Simulation summary

COH on the silicon-terminated (021) surface of C49-phase TiSi2 (lattice parameters a < c < b) by r2SCAN+rVV10//rev-vdW-DF2 (remark: the same calculation in rev-vdW-DF2 missed its lab check) → reaction energy to form it from the gases CH4, H2O and H2 2.04 eV
amorphous Ga-Zn-O (Ga:Zn = 5:1) containing one interstitial O2 molecule, relative to O2 gas with E_F at the conduction band minimum, for a void-adjacent site whose q = 0 configuration is triplet O2 with neither O metal-bound by HISS (remark: a learned potential made the glass; not checked against measurements, and a related check on crystals missed; without dispersion; one site in one model) → formation energy of the defect in the 0 charge state 1.00 eV, formation energy of the defect in the -1 charge state -0.45 eV, formation energy of the defect in the -2 charge state -1.67 eV
interstitial H near the interface of amorphous SiO2 on amorphous InGaZnO4, 5.7 Å into the amorphous SiO2 from interface 1, bonded to 1 O at charge +1, bonded to 1 Si at charge -1, Fermi level at the VBM of amorphous InGaZnO4, against H2 molecules by HSE06 hybrid DFT (remark: one site in one model; includes a wider rearrangement of the stack; its depth differs with its charge; not checked against measurements) → formation energy, charge state -1 4.54 eV
interstitial oxygen in amorphous indium zinc oxide (In:Zn = 1:1), site with a peroxide configuration at q = 0, O–Zn = 2.02 Å and O–In = 2.24 Å on one O, O–In = 2.19 and 2.32 Å on the other, E_F at the CBM, referenced to ½O2 by DD-PBE0 (remark: a learned potential made the glass; not checked against measurements, and a related check on crystals missed; one site in one model; includes a lasting rearrangement of the glass) → formation energy of the defect in the 0 charge state 0.34 eV, formation energy of the defect in the -2 charge state -1.00 eV
COOH on F/Mo(110) at an F precoverage of 7.1 atoms/nm², slab cell with a surface area of 1.12 nm² by r2SCAN+rVV10//rev-vdW-DF2 (remark: the same calculation in rev-vdW-DF2 missed its lab check on clean surfaces) → reaction energy to form it from the gases H2O, CH4 and H2 0.85 eV, change in adsorption energy relative to the clean surface (positive = weaker binding) 0.25 eV
F on O's site in amorphous In-Ga-Zn oxide (In:Ga:Zn = 1:2:1), at an O site originally bonded to Ga at 1.84 Å, Ga at 1.87 Å, Zn at 2.33 Å, Fermi level at the conduction band minimum, against ½F2 and ½O2 by HSE06 (relaxed in HSE06) (remark: a learned potential made the glass; not checked against measurements; one site in one model; includes a lasting rearrangement of the glass) → formation energy of the defect in the -1 charge state 0.23 eV
SiI3 adsorbed on Co/Si-terminated CoSi(100) by rev-vdW-DF2 (remark: this method missed its lab check; some starts fell apart, so it may be short-lived) → reaction energy to form it from the gases HI, SiH4 and H2 -4.68 eV
two H sitting in one O vacancy of amorphous In-Ga oxide having In:Ga = 1:2, average over sites, Fermi energy at the conduction band bottom, with respect to ½O2 and ½H2 by HSE06 hybrid DFT (remark: a learned potential made the glass; not checked against measurements) → formation energy of the defect in the +2 charge state 3.11 eV, formation energy of the defect in the 0 charge state 3.89 eV
cyclo[CH(SiCl2)CHCHCHCH]/tetragonal MoSi2(112) (Si-terminated) by RPBE//rev-vdW-DF2 (remark: the same calculation in rev-vdW-DF2 missed its lab check; the surface itself rearranges) → formation energy referenced to gas-phase HCl, SiH4, CH4 and H2 4.62 eV
atomic Sc adsorbed on Al/Sc-terminated Al3Sc(111) precovered with 12.1 N per nm², slab cell with a surface area of 1.16 nm² by optB88-vdW//rev-vdW-DF2 (remark: the same calculation in rev-vdW-DF2 missed its lab check on clean surfaces; the surface itself rearranges; the layer rearranges into a higher form than its reference, and a lower one may exist; the layer has a lower arrangement that the search missed; may include a further rebuilding of the surface) → ΔE_f (reference: Sc(s)) -2.03 eV, change in adsorption energy relative to the clean surface (positive = weaker binding) -2.47 eV
CC(O)CHCO adsorbed on the Co(0001) surface by rev-vdW-DF2 (remark: this method missed its lab check) → reaction energy to form it from the gases CH4, H2O and H2 6.14 eV
H2O impurity (one molecule, intact or as two OH) in amorphous 2:1:2 In-Ga-Zn oxide, at a site beside a void where it rests at charge 0 as two hydroxyls, with O bonded to In at 2.11 Å, In at 2.22 Å, and O bonded to Ga at 1.85 Å, In at 2.16 Å, Fermi level at the conduction band minimum, against water vapour by HSE06 (relaxed in HSE06) (remark: a learned potential made the glass; not checked against measurements, and a related check on crystals missed; without dispersion; one site in one model) → formation energy of the defect in the 0 charge state -0.79 eV
CCHO adsorbed on the Ru(10-11) surface by RPBE//rev-vdW-DF2 (remark: the same calculation in rev-vdW-DF2 missed its lab check) → reaction energy to form it from the gases CH4, H2O and H2 2.81 eV
O-site N dopant in amorphous InGaZnO (In/Ga/Zn = 2/2/1), parent site O, CN = 3: Ga 1.86 Å, In 2.09 Å, In 2.23 Å, Fermi level: CBM, references: ½N2, ½O2 by HISS (remark: a learned potential made the glass; not checked against measurements, and a related check on crystals missed; a single hole may be bound too weakly; one site in one model) → formation energy of the defect in the 0 charge state 4.54 eV
TiNI on N/Ti-terminated TiN(100) by optB88-vdW//rev-vdW-DF2 (remark: the same calculation in rev-vdW-DF2 missed its lab check) → ΔE_form (ref. Ti(s), HI(g), NH3(g), H2(g)) -2.07 eV
NH2 adsorbed on the Ir(211) surface by r2SCAN+rVV10//rev-vdW-DF2 (remark: the same calculation in rev-vdW-DF2 missed its lab check) → formation energy ΔE_f with respect to gaseous NH3 and H2 -1.43 eV
self-trapped-hole peroxide state (q = +2) in low-density amorphous InGaZnO4 (ρ = 5.24 g/cm³), located within a few Å of an O atom contributing to the VBM, whose bonds were originally 1.83 and 1.90 Å to Zn and 2.11 Å to In, ε_F at the CBM, relative to the defect-free host by r2SCAN meta-GGA (remark: a learned potential made the glass; not checked against measurements, and a related check on crystals missed; one site in one model; the holes would rather be in the valence band) → formation energy of the defect in the +2 charge state 3.86 eV
Ta((CH3)3CN)(HN(CH3)2)(N(CH3)2)2(NH) adsorbed on N-terminated ε-TaN(10-11) by RPBE//rev-vdW-DF2 (remark: the same calculation in rev-vdW-DF2 missed its lab check) → ΔE_form (ref. Ta(s), CH4(g), NH3(g), H2(g)) 8.61 eV
adsorbed Ta(CH3)Cl4 on Al-terminated Al3Ta(110) by RPBE//rev-vdW-DF2 (remark: the same calculation in rev-vdW-DF2 missed its lab check) → ΔE_form (ref. Ta(s), CH4(g), HCl(g), H2(g)) -2.83 eV
O interstitial in amorphous In-Ga-Zn-O (In:Ga:Zn = 2:3:1), at a site where it rests at charge 0 as a peroxide ion, with O bonded to Ga at 1.91 Å, In at 2.13 Å, and O bonded to Zn at 2.05 Å, In at 2.25 Å, In at 2.62 Å, Fermi level at the conduction band minimum, against ½O2 by DD-PBE0 (remark: a learned potential made the glass; not checked against measurements, and a related check on crystals missed; one site in one model) → formation energy of the defect in the 0 charge state 1.09 eV, formation energy of the defect in the -2 charge state -1.85 eV
atomic H adsorbed on Al-terminated θ-CuAl2(001) precovered with 6.8 CH3 per nm², slab cell with a surface area of 1.46 nm² by r2SCAN+rVV10//rev-vdW-DF2 (remark: the same calculation in rev-vdW-DF2 missed its lab check on clean surfaces; the surface itself rearranges) → formation energy E_f with respect to gaseous H2 -0.26 eV, change in adsorption energy relative to the clean surface (positive = weaker binding) -0.19 eV
Al(C2H5)2Cp adsorbed on Al/Ni-terminated NiAl(110) by rev-vdW-DF2 (remark: this method missed its lab check; some starts fell apart, so it may be short-lived) → formation energy (against Al(C2H5)2Cp(g)) -1.36 eV, E_form (ref. Al(s), CH4(g), H2(g)) 7.27 eV
Rh(CO)2 adsorption on Si-terminated MnP-type RhSi(011), axes ordered b < a < c by rev-vdW-DF2 (remark: this method missed its lab check) → ΔE_form (ref. Rh(s), CH4(g), H2O(g), H2(g)) 2.24 eV
interstitial H atom in the vicinity of the a-HfO2/a-In3GaZn2O8 interface, 6.3 Å from interface 1 in a-In3GaZn2O8, bonded to 1 O for q = +1 and to 2 In for q = -1, E_F at the VBM of a-In3GaZn2O8, relative to H2 molecules by HISS (remark: one site in one model; its depth differs with its charge; not checked against measurements) → formation energy, charge state -1 3.99 eV